O-site vacancy in amorphous quaternary In–Ga–Zn–O, In:Ga:Zn = 1:3:6, Δμ = 0 relative to ½O2, E_F = CBM, sample 1 with 154 atoms by HSE06 (relaxed in HSE06) (remark: a learned potential made the glass; not checked against measurements) → lowest defect formation energy over all sites, charge state +2 2.88 eV, lowest defect formation energy over all sites, charge state 0 2.52 eV
hydrogen interstitial (H_i) in a-In-Ga-Zn-O with In:Ga:Zn = 1:4:1, Δμ = 0 relative to ½H2, E_F = CBM, sample 7 with 174 atoms by HSE06 (remark: a learned potential made the glass; not checked against measurements; includes a lasting rearrangement of the glass) → formation energy of a hydroxyl with two nearby trapped electrons at the most stable site in charge state -1 0.44 eV
oxygen vacancy in amorphous InGaZnO4 (cooling rate 270 K/ps), Δμ = 0 relative to ½O2, E_F = CBM, sample 5 with 168 atoms by HSE06 (relaxed in HSE06) (remark: a learned potential made the glass; not checked against measurements) → lowest defect formation energy over all sites, charge state 0 2.08 eV
interstitial H in amorphous In-Ga-Zn oxide (In:Ga:Zn = 5:1:6), 162-atom sample no. 2, Fermi level at the conduction band minimum, against ½H2 by HSE06 (relaxed in HSE06) (remark: a learned potential made the glass; not checked against measurements) → lowest defect formation energy over all sites, charge state +1 -1.09 eV, minimum E_form over sites (q = -1, non-hydride structures omitted at q = -1) 0.53 eV
O-site vacancy in 1:2 Ga:Zn amorphous oxide (cation atomic ratio), Δμ = 0 relative to ½O2, E_F = CBM, sample 5 with 156 atoms by HSE06 (relaxed in HSE06) (remark: a learned potential made the glass; not checked against measurements) → lowest defect formation energy over all sites, charge state +2 3.28 eV, lowest defect formation energy over all sites, charge state 0 2.91 eV
O-site vacancy in amorphous quaternary In–Ga–Zn–O, In:Ga:Zn = 4:1:1, Δμ = 0 relative to ½O2, E_F = CBM, sample 1 with 174 atoms by HSE06 (relaxed in HSE06) (remark: a learned potential made the glass; not checked against measurements) → lowest defect formation energy over all sites, charge state 0 2.42 eV
interstitial H in amorphous In-Ga-Zn oxide (In:Ga:Zn = 10:1:1), 177-atom sample no. 2, Fermi level at the conduction band minimum, against ½H2 by HISS (remark: a learned potential made the glass; not checked against measurements; includes a lasting rearrangement of the glass) → formation energy of a hydroxyl with two nearby trapped electrons at the most stable site in charge state -1 0.54 eV
O-site vacancy in 1:2 In:Zn amorphous oxide (cation atomic ratio), Δμ = 0 relative to ½O2, E_F = CBM, sample 7 with 156 atoms by HSE06 (relaxed in HSE06) (remark: a learned potential made the glass; not checked against measurements; corrected for the glass's own relaxation) → lowest defect formation energy over all sites, charge state +2 1.42 eV, lowest defect formation energy over all sites, charge state 0 2.69 eV